DFT results

4H-SiC, vanadium-on-Si substitution, 4H polytype, charge 0, spin 1/2, on the quasi-cubic site of Si, about Cs symmetry, nucleus: C with 3 Si at 1.87 to 1.88 Å and 1 V at 1.99 Å, 1.99 Å from the atom with the most spin / HSE / smallest-magnitude principal component of the carbon-13 HFC tensor -18.1 MHz / A(¹³C) principal value (second largest in magnitude) -19.6 MHz / ¹³C hyperfine principal value Azz (largest in magnitude) -21.6 MHz / core polarisation term of the ¹³C isotropic HFCC 3.09 MHz
fluorinated bixbyite Y2O3(111) with 3.1 F/nm², reaction Y(OCH3)* + 2 F* → Y vacancy + YF2(OCH3)(g) at a top Y atom (originally bonded to 3 O and 3 F), surface area of 1.94 nm² per cell / rev-vdW-DF2//r2SCAN+rVV10 (remark: not checked against measurements) / etch product desorption energy 7.89 eV
freestanding corundum-type Ga2O3 (α phase, R-3c) nanosheet with (10-10) faces and a thickness of 3 cation layers, indexed with a = 5.0 Å, b = 5.0 Å, c = 13.4 Å, no adsorbates / r2SCAN+rVV10 (remark: this method missed its lab check; the film left that phase as it relaxed, and what it became depends on the search) / bulk-referenced out-of-plane strain between cation planes 1 and 2 (labeled from the higher-vacuum-level side) 25.7 % / bulk-referenced out-of-plane strain between cation planes 2 and 3 (labeled from the higher-vacuum-level side) -36.4 %
amorphous Ga-Zn-O with Ga:Zn = 1:1, Ga atom (bonded to 5 O; 3.33 Å from the defect) at an O vacancy (charge 0; the missing O was bonded to 2 Ga and 1 Zn; nearest metals Ga at 1.4 Å, Zn at 1.8 Å, Ga at 2.0 Å, Zn at 3.1 Å and Zn at 3.2 Å) / HSE06 on r2SCAN geometries (remark: such values missed their lab check; a learned potential made the glass) / ⁷¹Ga C_Q -22.7 MHz
H2O2* on PF3-precovered Rh(111), 3.0 PF3 nm⁻², in-plane cell area 1.01 nm² / rev-vdW-DF2 / smallest bond length between O of the adsorbate and Rh of the surface 2.21 Å / longest O-H bond length in the adsorbate 1.00 Å / d_O–O of the adsorbed species 1.49 Å
bare (100)-oriented copper surface, ordered monolayer of the amine C10H6F17N (R-NH2 → RNH2*, R = 1H,1H,2H,2H-perfluorodecyl), grafting density 3.16 molecules/nm², 1 per simulation cell / r2SCAN+rVV10 on rev-vdW-DF2 geometries (remark: not checked against measurements) / ΔE_rxn per molecule (vs uncoated surface + gas, negative if favourable) -1.82 eV / substrate work function before coating 4.66 eV
Al3Sc in Pm-3m, freestanding 1.3 nm thick membrane with (110) surface orientation, made, thickness 9 atomic layers, two Al-terminated surfaces, plus an ordered top-side H adlayer, areal density 4.2 at./nm² / r²SCAN (remark: not checked against measurements) / [E(slab + n H) − E(slab) − (n/2) E(H2)]/n without ZPE -0.22 eV
structurally amorphous Ni36Al24N40, quenched melt, moments initialised ferromagnetically, phonons neglected / LDA + Kubo-Greenwood on PBEsol geometries (remark: the same calculation in PBEsol missed its lab check on glasses; the true value may be far higher, owing to localization; functionals differ widely on it; some light atoms bonded to each other; its elements have begun to separate, so it may depend on the cell's size; not fully relaxed; a learned potential made the glass) / ρ0↑ with ↑ parallel to the starting moments 930 μΩ cm / single-channel residual resistivity for spin opposite to the starting moments 920 μΩ cm
an O vacancy near the interface of orthorhombic Hf0.5Zr0.5O2(100) on amorphous Al2O3, 2.1 Å into the orthorhombic Hf0.5Zr0.5O2 from interface 1, total charge +1, reaction: H in the O vacancy → the vacancy + H on a nearby anion / HISS (remark: one path at one site in one model; not checked against measurements) / activation energy of the forward reaction 3.11 eV
H_O (one H on an O site) in amorphous SnO2, Sn–H configuration (1.71 Å), 2.54 Å between H and the closest O, charge state q = -1 / r²SCAN (remark: a learned potential made the glass; this method's wavenumbers just missed their lab check) / highest hydrogen mode frequency, harmonic 1864 1/cm / Bader charge of H -0.29 e
α-Al2O3 (0001) (hydroxylated, bridging OH: 15.3 nm⁻²), N atom (bonded to 2 C and Ta; accepting an H bond from O; one of 3 alike) of intact adsorbed Ta(NtBu)(NMe2)3, adsorbed at a surface density of 0.73 × 10¹⁴ per cm² / PBEsol ΔSCF on r2SCAN+rVV10 geometries (remark: its lab check passed, but had no case like this) / binding energy Eb of the nitrogen 1s level with respect to the vacuum level of the surface without adsorbates (calibrated to one measured line) 402.49 eV
magnesium at the coincidence-lattice interface of iridium (111) with the nitrogen-terminated (111) face of TiN, one solute per 1.02 nm² of interface, lattice-matched at 16:13 surface cells with a 13.9° twist, mismatch strain of 0.8% and 0.8% taken up by TiN / RPBE (remark: the same calculation in r2SCAN missed its lab check; an idealized interface, with no sites tried inside the TiN) / Rice-Wang change in work of separation per solute atom, solute on the TiN fracture surface (negative if embrittling) 0.04 eV
O-deficient, Pr-doped monoclinic Hf0.5Zr0.5O2 (P21/c), 12.5% of cation sites holding Pr and 3.12% of O sites empty for charge neutrality, zero external stress, random alloy modelled by one Hf14Zr14Pr4O62 SQS / GGA-PBEsol / mean static dielectric constant at fixed strain 19.9 / minimum principal value of the static relative permittivity tensor at fixed strain 17.0 / intermediate principal clamped static permittivity ε^S 20.5 / largest principal static dielectric constant at fixed strain 22.2
clean (110)-oriented InP surface, C atom (bonded to H, N and C; one of 2 alike) of intact adsorbed pyridine, adsorbed at a surface density of 0.68 × 10¹⁴ per cm² / r2SCAN on r2SCAN+rVV10 geometries / net Bader charge of the carbon atom in the ground state 0.60 e
the aqueous equilibrium [Pb(C3H4N2)(H2O)4]²⁺ + C3H4N2 ⇌ [Pb(C3H4N2)2(H2O)4]²⁺, ligand, in any protonation state: pyrazole / PBE0-D3(BJ)/SMD//B3LYP-D4 with no outer waters (remark: the same calculation in ωB97M-V/SMD missed its lab check; the method's mean absolute error on like measurements is 10.0 log units) / base-10 logarithm of the binding constant K at 25 °C -0.8
BCl3/GaSb(110) adsorption system with a bare substrate, molecularly adsorbed at 0.63 per nm² / ωB97M-V//r2SCAN+rVV10 (remark: the same calculation in r2SCAN+rVV10 missed its lab check) / ΔE_ads (negative means binding) -0.82 eV